DFT results

TlAsSe2 (Cm), gap: HSE06, wavelength: 589, thickness: 500 by an independent-particle absorption spectrum (r²SCAN, shifted to HSE06's gap) => calculated height of the onset of absorption above the band gap 0.13 eV, spread of the onset of absorption between polarisations 0.30 eV, absorption coefficient at 589 nm 32.71 per μm, limiting solar efficiency of a film 500 nm thick 12.8 %
Bi₂Cs₂Sn (Ibam), gap: own, wavelength: 589, thickness: 500 by r2SCAN => calculated height of the onset of absorption above the band gap 0.28 eV, calculated Kane energy of the transition across the least direct gap 1.51 eV
BeFHO (Pna2₁), gap: G0W0, wavelength: 157, thickness: 500 by an independent-particle absorption spectrum (r²SCAN+rVV10, shifted to G0W0's gap) => calculated height of the onset of absorption above the band gap 0.11 eV, refractive index at 157 nm 1.48, birefringence at 157 nm 0.036
caesium hexafluorotantalate (R3̄), gap: own, wavelength: 589, thickness: 500 by r2SCAN => calculated height of the onset of absorption above the band gap 0.05 eV, calculated Kane energy of the transition across the least direct gap 0.00 eV, spread of the onset of absorption between polarisations 0.01 eV, absorption coefficient at 589 nm 0.00 per μm, limiting solar efficiency of a film 500 nm thick 0.0 %, refractive index at 589 nm 1.56
B₂O₆W (Cm), gap: HSE06, wavelength: 589, thickness: 500 by an independent-particle absorption spectrum (r²SCAN, shifted to HSE06's gap) => calculated height of the onset of absorption above the band gap 0.43 eV, refractive index at 589 nm 1.80, birefringence at 589 nm 0.136
CdCs₂Ge₄ (Imm2), gap: HSE06, wavelength: 1550, thickness: 500 by an independent-particle absorption spectrum (r²SCAN+rVV10, shifted to HSE06's gap) => calculated height of the onset of absorption above the band gap 0.51 eV, spread of the onset of absorption between polarisations 0.12 eV
LuN₆ScW₂ (Pc), gap: HSE06, wavelength: 800, thickness: 500 by an independent-particle absorption spectrum (r²SCAN+rVV10, shifted to HSE06's gap) => calculated height of the onset of absorption above the band gap 0.09 eV, refractive index at 800 nm 3.63, birefringence at 800 nm 0.200
Na2Ba2OTe2 (I4/mmm) by an independent-particle absorption spectrum (r²SCAN, shifted to r²SCAN+rVV10's gap) => calculated height of the onset of absorption above the band gap 0.29 eV
AsBeCs (Imma), gap: HSE06, wavelength: 589, thickness: 500 by an independent-particle absorption spectrum (r²SCAN, shifted to HSE06's gap) => calculated height of the onset of absorption above the band gap 0.42 eV, spread of the onset of absorption between polarisations 0.52 eV, absorption coefficient at 589 nm 0.05 per μm, limiting solar efficiency of a film 500 nm thick 10.4 %, refractive index at 589 nm 2.67, birefringence at 589 nm 0.632
Cl₂O₂RbTa (P4/mmm), gap: HSE06, wavelength: 589, thickness: 500 by an independent-particle absorption spectrum (r²SCAN+rVV10, shifted to HSE06's gap) => calculated height of the onset of absorption above the band gap 1.10 eV, spread of the onset of absorption between polarisations 0.44 eV, absorption coefficient at 589 nm 0.00 per μm, limiting solar efficiency of a film 500 nm thick 0.0 %, refractive index at 589 nm 1.96, birefringence at 589 nm 0.112
beta-plumbous oxide, gap: HSE06, wavelength: 589, thickness: 500 by an independent-particle absorption spectrum (r²SCAN+rVV10, shifted to HSE06's gap) => calculated height of the onset of absorption above the band gap 0.30 eV, spread of the onset of absorption between polarisations 0.19 eV
As₃IrSi₃ (Cm), gap: HSE06, wavelength: 589, thickness: 500 by an independent-particle absorption spectrum (r²SCAN+rVV10, shifted to HSE06's gap) => calculated height of the onset of absorption above the band gap 0.52 eV, spread of the onset of absorption between polarisations 0.08 eV, absorption coefficient at 589 nm 2.88 per μm, limiting solar efficiency of a film 500 nm thick 14.9 %, refractive index at 589 nm 4.91, birefringence at 589 nm 1.337
AsKLi₂ (Pmmn), gap: HSE06, wavelength: 589, thickness: 500 by an independent-particle absorption spectrum (PBE, shifted to HSE06's gap) => calculated height of the onset of absorption above the band gap 0.17 eV, spread of the onset of absorption between polarisations 0.89 eV, absorption coefficient at 589 nm 3.62 per μm, limiting solar efficiency of a film 500 nm thick 26.5 %
BaTeS2 (P-421m), gap: HSE06, wavelength: 589, thickness: 500 by an independent-particle absorption spectrum (r²SCAN, shifted to HSE06's gap) => calculated height of the onset of absorption above the band gap 0.41 eV, refractive index at 589 nm 3.06, birefringence at 589 nm 0.032
Cd4P2Se (P42/nmc), gap: HSE06, wavelength: 589, thickness: 500 by an independent-particle absorption spectrum (r²SCAN, shifted to HSE06's gap) => calculated height of the onset of absorption above the band gap 0.10 eV, spread of the onset of absorption between polarisations 0.11 eV, absorption coefficient at 589 nm 12.22 per μm, limiting solar efficiency of a film 500 nm thick 20.8 %
monoclinic scandium oxide fluoride (P2₁/c), gap: HSE06, wavelength: 589, thickness: 500 by an independent-particle absorption spectrum (r²SCAN, shifted to HSE06's gap) => calculated height of the onset of absorption above the band gap 0.14 eV, spread of the onset of absorption between polarisations 0.51 eV, absorption coefficient at 589 nm 0.00 per μm, limiting solar efficiency of a film 500 nm thick 0.0 %, refractive index at 589 nm 1.84, birefringence at 589 nm 0.114